Simulation summary

At the r²SCAN+rVV10 level, KSbTe2 (R-3m, #166) shows an E_f of -0.61 eV/atom.
At the Boltzmann equation in PET-MAD, on a structure that the potential relaxed and DFT didn't level, TlTaWSe4 (Pbcm) (temperature: 300) shows a fractional contribution of the wave-like channel to κ_ph at T = 300 K from the BTE using a machine-learning potential (MLP) of 2.81 %, a fractional four-phonon scattering rate Γ_4/Γ_tot of heat-carrying phonons at 300 K from the Boltzmann transport equation (BTE) using an ML interatomic potential of 10.6 %, a Λ_50 at 300 K (phonon BTE, MLIP) of 20.8 nm, a lattice thermal conductivity κ_a at 300 K (Boltzmann transport, ML potential) of 5.63 W/(m K), a BTE-calculated LTC along the b axis at 300 K using a machine-learning force field (MLFF) of 0.47 W/(m K) and a lattice contribution to the c-axis thermal conductivity at 300 K from Boltzmann transport theory with a machine learning potential (MLP) of 4.53 W/(m K).
According to r²SCAN+rVV10, the (230) surface of Cu3GeS4 (Pmn21) has an electron work function of 5.56 eV.
According to r²SCAN, ZnSc2O4 (Fd-3m, #227) has an E_f of -3.19 eV/atom.
According to HSE06, Li3InP2 (P42/nmc) has a cell volume per atom of 17.9 Å^3/atom.
According to r²SCAN, the PrCd3P3(20-21) surface (P63/mmc, #194) (remark: may be polar) has a surface energy γ of 0.72 J/m^2.
At the r²SCAN level, NaSrLaZn3O6 (P1) shows a theoretical density of 5.14 g/cc, an energy relative to competing phases of 52 meV per atom and an energy of cohesion of 4.59 eV/atom.
According to G0W0 from r²SCAN, with the vacuum from r²SCAN, the HfNbO3N(100) surface (P21, #4) has an E_vac − E_VBM at the G0W0 level of 7.94 eV and an electron affinity χ at the G_0W_0 level of 4.22 eV.
At the r²SCAN+rVV10 level, BiInSe3 (R3m) shows a theoretical density of 6.85 g/cc, an energy relative to competing phases of 4 meV per atom and an energy of cohesion of 3.21 eV/atom.
According to HSE06, ordered Ga0.75Al0.25P (I-42m, #121) has a calculated direct gap E_g^dir of 2.30 eV.
According to RPBE, RbBiO3 (Pm-3m) (compare: structure) has a GGA-RPBE atomic volume of 16.80 Å^3/atom and an E_form (GGA-RPBE) of -0.850 eV/atom.
At the r²SCAN level, PoTe4At5 (I4/mmm, #139) shows an E_f of 0.26 eV/atom.
At the isotropic Eliashberg theory in r²SCAN level, Ba6IrAu (R3) shows an isotropic Eliashberg T_c (r2SCAN) of 0.0 K.
At the r²SCAN+rVV10 level, BaHCl (P4/nmm, #129) shows a calculated band gap E_g of 3.66 eV.
According to PBEsol, the (111) surface of Mo2TcGe (P42/mmc) has an electron work function of 4.34 eV.
According to r²SCAN+rVV10, CsLiZn2Te3 (P42/mmc) has a calculated direct gap E_g^dir of 1.38 eV.
At the r²SCAN, from the Fermi surface level, Sr2MgSnO6 (Fm-3m, #225) shows a mean plasma frequency of 2.28 eV.
According to PBEsol, LiPd2Ag2 (P63/mmc, #194) has a net magnetization of 0.00 μB/atom.
At the r²SCAN with independent particles and HSE06's gap, at long wavelengths level, GdCr2SbO6 (Pc, #7) (gap: HSE06, wavelength: 589, thickness: 500) shows an independent-particle refractive index in the long-wavelength limit of 2.33 and a Δn(ω→0) in the IPA of 0.068.
According to r²SCAN+rVV10, Mg2SnAs2 (P-3m1, #164) has a B_0 of 57 GPa.
According to r²SCAN+rVV10, Sb2Se5 (P21, #4) has a B_0 of 11 GPa.
According to BSE on r²SCAN, RuNOF3 (Aea2) has a linear dichroism in O K-edge XAS of 10.60 Mb and an energy of the first O K-edge peak below the conduction band minimum (BSE) of 3.3 eV.
At the r²SCAN+U level, TiTaV2O5N (P1, #1) shows a calculated Kane energy E_P of the lowest direct interband transition of 0.09 eV, a calculated offset of the absorption edge above E_g of 0.13 eV, a birefringence Δn at 589 nm of 0.987 and a RI at 589 nm of 1.26.
At the r²SCAN level, TmTa5B12 (P2/m, #10) shows an E_f of -0.73 eV/atom.